Computed values

compound  system  method  remark  shift of the valence band edge on doping (aligned at the host's cores) [eV]  spectral weight kept by the valence band edge [%]  share of the valence band edge on Sn [%]
γ-InSe:Sn (R3m) with 6.25% of In replaced by Sn (1.1 × 10^21 cm^-3)  bulk layered crystal, periodic array of neutral dopants, site beside 3 Se and 1 In (in its layer's upper half, along z), at the undoped r2SCAN+rVV10 lattice, site symmetry 3m, no spin-orbit coupling  r2SCAN on r2SCAN+rVV10 geometries  not checked against measurements; another form is close in energy, and other methods may prefer it; its carriers are neither clearly free nor bound  -0.052  98  1.4